{"compound": "amorphous InGaZnO4 with a low mass density of 4.75 g cm⁻³", "system": "O atom (bonded to 1 In and 2 Ga; 2.45 Å from the defect) at an O vacancy (charge +2; the missing O was bonded to 3 In; nearest metals In at 2.2 Å, In at 2.3 Å, In at 2.6 Å, Ga at 3.3 Å and Zn at 3.7 Å)", "method": "HSE06 on r2SCAN geometries", "remark": "such values missed their lab check; a learned potential made the glass; includes a lasting rearrangement of the glass", "NQCC C_Q for ¹⁷O [MHz]": 3.20}
{"compound": "amorphous In-Ga-Zn-O (In:Ga:Zn = 2:2:1)", "system": "O atom (bonded to 3 In; 3.91 Å from the defect) at interstitial H (charge -1; as H on metal; nearest metals In at 1.9 Å, In at 2.0 Å, In at 2.2 Å, Zn at 2.9 Å and Ga at 3.2 Å)", "method": "r2SCAN meta-GGA", "remark": "such values missed their lab check; a learned potential made the glass; usually not the lowest form at this charge", "NQCC C_Q for ¹⁷O [MHz]": 4.34, "asymmetry parameter η of the electric field gradient tensor": 0.41}